{"compound": "hydroxylated α-Al2O3(0001), with 15.3 bridging OH per nm²", "system": "band of the antisymmetric C-H stretch of CH3 bonded to Al (10 modes per cell) at the reacting site after the step O-SiMe3* + Al2Me6 → O-Al2Me5* + SiMe4 (earlier: SiMe3(NMe2) binds at O-H and loses NMe2 as HNMe2), 1.4 nm² cell", "method": "r2SCAN+rVV10", "remark": "not checked against measurements; the product may have lower forms", "out-of-plane IR intensity per cell [km/mol]": 32}
{"compound": "Si(100)-(2×1), with one H on each dimer atom", "system": "etch step (*Si)2(*SiH)SiH + F2(g) → (*Si)2SiHF + *SiHF (F2 breaking the Si-Si dimer bond; biaxially strained by +2%), 1.23 nm² cell", "method": "HSE06-D3(BJ)//r2SCAN+rVV10", "remark": "its k-points omit Γ, so the gap may be too wide", "calculated E_gap (thin slab, incl. surface states, before reaction) [eV]": 2.08, "E_HOMO − E_vac of the slab before reaction [eV]": -5.67, "slab conduction band minimum (CBM) including surface states, relative to vacuum, before reaction [eV]": -3.59, "calculated HOMO–LUMO gap of the thin slab after the step (including surface states, any gaseous product removed) [eV]": 2.09, "highest occupied eigenvalue of the reacted slab, referenced to the vacuum level, with no gas-phase products present [eV]": -6.00, "bottom of the slab's unoccupied states relative to vacuum at the end of the step, with any evolved gas removed [eV]": -3.90}
{"compound": "amorphous In-Ga-Zn oxide (In:Ga:Zn = 1:3:2)", "system": "Ga atom (bonded to 4 O; 3.78 Å from the defect) at interstitial H (charge +1; as a hydroxyl; nearest metals Ga at 2.4 Å, Zn at 2.6 Å, Ga at 2.7 Å, Ga at 2.9 Å and Zn at 3.0 Å)", "method": "r2SCAN meta-GGA", "remark": "not checked against measurements; a learned potential made the glass; without the cell's charged background, about 0.2 eV higher per unit of positive charge; with the core hole its sign may differ", "initial-state Ga 1s core-level binding energy shift relative to the Ga average in the defect-free film [eV]": -0.17, "ΔE_B(Ga 1s, initial state) with respect to the same site in the defect-free cell [eV]": 0.02}
{"compound": "GaN(0001), with three F for every four top Ga atoms, after replacing 1.0 N per nm² by 3 F each", "system": "1.05 nm² cell", "method": "r2SCAN+rVV10", "remark": "a rebuilt layer, which a real surface needn't reach; from a provisional projection; the polar slab has an unscreened field", "mean F-Ga ICOHP for added fluorine bonded to 2 Ga [eV]": -3.62, "ICOBI_avg (F–Ga) for added F with 2 F–Ga bonds": 0.34}
{"compound": "MFM capacitor at V = 0 (film: Pca21 Hf0.5Zr0.5O2 (001), both electrodes: TiN (111) with Ti termination)", "system": "8 cation planes thick, ordered alloy, rock-salt TiN strained to fit the film, abrupt single-domain model, polarization counted from cubic fluorite, with Hf in place of all the outermost cations at its top interface, polarized toward the top interface, at the interface that the polarization points away from", "method": "r2SCAN+rVV10", "remark": "not checked against measurements", "distance between the film's outermost cation plane and the first electrode plane [angstrom]": 2.78, "rumpling of the electrode's first atomic plane [angstrom]": 0.17, "electrode Bader charge (half nearest the interface) [e/nm²]": 6.16, "average Bader charge per O atom in the film's outermost O layer [e]": -1.40, "signed distance from the film's outermost cation plane to its outermost oxygen atom (outward positive) [angstrom]": 1.68}
{"compound": "the aqueous cleavage of the Sn-N bond of SnF3-NHSn(OH)3 (a cluster model of the oxidised surface of a nitride of Sn) by acid hydrolysis with H3O⁺", "system": "3 further explicit waters, etchant at 1 mol/L, hydrolysis", "method": "ωB97M-V/SMD//B3LYP-D4", "remark": "this method missed its lab check; includes the metal's uptake of water; the metal may hold too few waters; forms with a further bridge, which can be much lower, were left out", "reactant-complex free energy at 25 °C, referenced to the free reactants [kJ mol⁻¹]": -173.8, "ΔG_TS (relative to separated reactants, Sn-N breaking, H transfer, T = 25 °C) [kJ mol⁻¹]": -84.3, "Gibbs free energy of the product complex relative to the separated reactants at 25 °C [kJ mol⁻¹]": -180.5}
{"compound": "gaseous Ir(PH3)", "system": "name: (phosphine)iridium", "method": "binary-encounter-Bethe (BEB) theory on G0W0 levels//ωB97X-D3(BJ)", "remark": "not checked against measurements", "Maxwell-averaged electron ionisation rate coefficient ⟨σv⟩ at T_e = 2 eV [m³/s]": 1.7e-15, "Maxwell-averaged electron ionisation rate coefficient ⟨σv⟩ at T_e = 3 eV [m³/s]": 8.8e-15, "Maxwell-averaged electron ionisation rate coefficient ⟨σv⟩ at T_e = 5 eV [m³/s]": 3.8e-14, "Maxwell-averaged electron ionisation rate coefficient ⟨σv⟩ at T_e = 10 eV [m³/s]": 1.4e-13}
{"compound": "Ta4N3 (tantalum nitride)", "space_group": "I4/mmm, No. 139", "system": "osmium in an interstitial position (Os_i), rock-salt (B1) derivative with ordered vacancies", "method": "optB86b-vdW on r2SCAN geometries", "remark": "not checked against measurements", "heat of solution of Os from bulk osmium [eV]": 6.78}